First-principles data

Formula	Symmetry	System	Functional	Remark	Result	measured
hexagonal NbW$_2$CN$_2$	P$\bar{6}$m2	(11$\bar{2}$0) surface, 8.7 Å thick film	LDA	-	surface energy 3.40 J/m²	-
Ir2AlSi2	P-3m1	(10-10) surface, 7.1 Å film	PET-OMat-S (machine-learned potential)	-	surface energy 1.64 J/m²	-
cubic Cs$_2$GeCl$_6$	Fm$\bar{3}$m	-	PET-OMat-S (machine-learned potential)	-	formation energy -1.61 eV per atom	formation enthalpy = -1451 kJ/mol, or -1.671 eV/atom (single crystal, 298 K)
ordered InSe$_{0.5}$S$_{0.5}$	-	neutral vacancy on the S sublattice (VS) in a sheet, pure-element reservoirs, 36-atom supercell	PBEsol	-	formation energy 2.42 eV	-
monoclinic Hf$_2$ZrTi$_3$N$_6$	P2/m	S replacing N (SN) (next to 1 Hf, 4 Ti and 1 Zr), x_S = 16.7%	PBE	-	lattice constant a 5.644 Å; lattice constant b 3.178 Å; lattice constant c 7.879 Å; mean distance from the doped site to its 6 nearest neighbours 2.496 Å; change in volume per atom 8.487 %	-
AgPtCu	P3m1	Au substituting for Pt, 11.1% Au	PBEsol	-	density of states within about 0.4 eV of the Fermi level 0.384 states/eV per atom	-
rhombohedral MgSiN$_2$	R$\bar{3}$m	-	PBE	doubtful: it includes the strain energy of another functional's geometry	formation energy -0.86 eV per atom	-
rhombohedral InGaZnO$_4$	R3m	(11$\bar{2}$0) surface, 8.3 Å thick film	PBE	doubtful: it includes the strain energy of another functional's geometry	surface energy 0.97 J/m²	-
tetragonal NaAgSc$_2$Te$_4$	P4/mmm	I replacing Te (ITe) (next to 2 Ag and 4 Sc), site fraction 1/16	r2SCAN	-	density of states within about 0.4 eV of the Fermi level 0.261 states/eV per atom	-
GeBi$_2$Te$_4$	-	Pb replacing Bi (PbBi) in a sheet, in-plane biaxial strain ε = +1%, substitution fraction 1/8	PBE	doubtful	net spin moment of the cell 0.491 μB; largest spin moment on one atom 0.056 μB	-
trigonal In$_6$PSb$_5$	P$\bar{3}$m1	-	SCAN	-	density of states within about 0.4 eV of the Fermi level 0.518 states/eV per atom	-
tetragonal SrYCoO$_4$	I4mm	(100) surface, 7.4 Å thick film	r²SCAN+rVV10	doubtful: it includes the strain energy of another functional's geometry	surface energy 1.55 J/m²	-
orthorhombic ZnSn$_2$O$_5$	Cmcm	(001) surface, 15.6 Å thick film	HSE06@PBE	-	ionization energy 7.92 eV	-
orthorhombic Ba$_2$HgBi$_2$	Ibam	-	PBE+D3	-	volume 40.8 Å³ per atom	-
orthorhombic ordered Ge$_{0.25}$Si$_{0.75}$	Pmc2$_1$	-	SCAN	-	calculated smallest direct gap 0.642 eV	-
L12 Fe$_3$Ni	-	(111) surface, 4.0 Å thick film	PBE	-	magnetic moment 2.17 μB per atom	-